DFT results

compound  system  theory  remark  result
reaction Hhfac* → hfac* + H* on Cu(111)  Hhfac: hexafluoroacetylacetone (enol), hfac: hexafluoroacetylacetonate  RPBE//rev-vdW-DF2  -  saddle-point energy with respect to the gaseous reactant 1.41 eV
the reaction SiCl3CH3* → SiCl2CH3* + Cl* on Si-terminated tetragonal MoSi2(112)  -  RPBE//rev-vdW-DF2  -  saddle-point energy with respect to the gaseous reactant 1.21 eV
the reaction CO2* → CO* + O* on Mo(110) precovered with 10.7 O per nm²  1.12 nm² cell  rev-vdW-DF2  this method missed its lab check on clean surfaces' barriers; the layer has a lower arrangement that the search missed; any barrier to entering the layer is left out  saddle-point energy with respect to the gaseous reactant -0.21 eV
reaction Rh(acac)(CO)2* → Rh(acac)(CO)* + CO* on Rh(111) precovered with 23.5 B per nm²  1.57 nm² cell, acac: acetylacetonate  r²SCAN+rVV10//rev-vdW-DF2  the same calculation in rev-vdW-DF2 missed its lab check on clean surfaces' barriers; the layer has a lower arrangement that the search missed; the surface itself rearranges; the search may have missed a lower arrangement of the layer; only an estimate, as no saddle converged; the slab's lower magnetic state isn't used  saddle-point energy with respect to the gaseous reactant -2.88 eV; ΔETS relative to the clean surface (gas-phase reference for both) 0.83 eV
decomposition of adsorbed Al(CH₂CHCH₂)I₂ to adsorbed AlI₂ and adsorbed CH₂CHCH₂ on Al/Co-terminated CoAl(110)  -  rev-vdW-DF2  this method missed its lab check; only an estimate, as no saddle converged  saddle-point energy with respect to the gaseous reactant -2.97 eV
reaction HCl* → Cl* + H* on Al-terminated θ-CuAl2(001) precovered with 9.6 Cl per nm²  slab area 1.46 × 10⁻¹⁴ cm² per cell  r²SCAN+rVV10//rev-vdW-DF2  the same calculation in rev-vdW-DF2 missed its lab check on clean surfaces' barriers; the layer has a lower arrangement that the search missed; the surface itself rearranges; may include a further rebuilding of the surface; any barrier to entering the layer is left out  saddle-point energy with respect to the gaseous reactant 0.15 eV
surface reaction cyclo[C(CHCH₃)CHCHCHCH](ads) → cyclo[C(CCH₃)CHCHCHCH](ads) + H(ads) on NiAl(110) with mixed Al/Ni termination  -  RPBE//rev-vdW-DF2  -  saddle-point energy with respect to the gaseous reactant 1.41 eV
elementary step CO₂* → CO* + O* on CO-precovered Ru(0001) (9.8 CO/nm²)  slab area 1.02 × 10⁻¹⁴ cm² per cell  rev-vdW-DF2  this method missed its lab check on clean surfaces' barriers; the barrier may be too high, as the path starts above the reactants' lowest state; any barrier to entering the layer is left out  saddle-point energy with respect to the gaseous reactant 0.24 eV